Calculated properties

Calculations on Na₄Ga₃Ge₃O₁₂Cl sodalite with r2SCAN meta-GGA yield a bulk modulus of 56 GPa.

With r2SCAN+U, we obtain for the manganese zirconium tantalum oxide MnZr₂TaO₈ in C2/m, #12 a bulk modulus of 202 GPa.

Calculations on the dysprosium aluminum germanide Dy₂AlGe₂ in P4/mbm, #127 with r2SCAN meta-GGA yield a bulk modulus of 87 GPa.

With r2SCAN meta-GGA, we obtain for La3RhIrPdSn3 in P-6 a bulk modulus of 99 GPa.

Calculations on La₂BiNF in I4̄m2, #119 with r2SCAN meta-GGA yield a bulk modulus of 60 GPa.

With r2SCAN meta-GGA, we obtain for intermetallic YAg₄Zn₂ in I4/mmm, #139 a bulk modulus of 96 GPa.

Calculations on intermetallic Y₆Ag₅Au in Cmmm, #65 with r2SCAN meta-GGA yield a bulk modulus of 76 GPa.

Calculations on intermetallic TaNiAu in Imm2, #44 with r2SCAN meta-GGA yield a bulk modulus of 219 GPa.

With r2SCAN+rVV10, we obtain for C20H10N4O2 in P-1 a bulk modulus of 18 GPa.

Calculations on Hg(AsF₆)F in P2₁/c, #14 with r2SCAN+rVV10 yield a bulk modulus of 17 GPa.

Calculations on intermetallic ZrTiCu₂Sn₄ in P4mm, #99 with r2SCAN meta-GGA yield a bulk modulus of 100 GPa.

Calculations on the calcium silver carbide Ca₃AgC in P1̄, #2 with r2SCAN meta-GGA yield a bulk modulus of 24 GPa.

With r2SCAN meta-GGA, we obtain for the scandium zirconium nitride Sc₅ZrN₄ in C2/m, #12 a bulk modulus of 150 GPa.

Calculations on the yttrium zinc nitride Y₄ZnN₃ in P6₃/mmc, #194 with r2SCAN meta-GGA yield a bulk modulus of 110 GPa.

With r2SCAN meta-GGA, we obtain for TaSb₃O₈ in Pc, #7 a bulk modulus of 91 GPa.

Calculations on La₇PN₅ in Cmcm, #63 with r2SCAN meta-GGA yield a bulk modulus of 98 GPa.

With r2SCAN meta-GGA, we obtain for Mg₂Be₃(PO₄)₃(OH)·6H₂O in P6₃, #173 a bulk modulus of 61 GPa.

Calculations on the strontium rhodium phosphide Sr₄Rh₇P₆ in Im3̄m, #229 with r2SCAN meta-GGA yield a bulk modulus of 96 GPa.

Calculations on the lanthanum platinum zinc boride La₂Pt₆ZnB in R3̄m, #166 with r2SCAN meta-GGA yield a bulk modulus of 151 GPa.

With r2SCAN+rVV10, we obtain for Y4AuTeSe2 in P2/m a bulk modulus of 72 GPa.

Calculations on Ti3VGe2C2 in P3m1 with r2SCAN meta-GGA yield a bulk modulus of 172 GPa.

Calculations on ordered Ni₃Ge₀.₅Si₀.₅ in P4/mmm, #123 with r2SCAN meta-GGA yield a bulk modulus of 227 GPa.

With r2SCAN meta-GGA, we obtain for Nb5VW4 in P4/mmm a bulk modulus of 207 GPa.

Calculations on the lanthanum yttrium antimonide La₃YSb₄ in Cmmm, #65 with r2SCAN+rVV10 yield a bulk modulus of 59 GPa.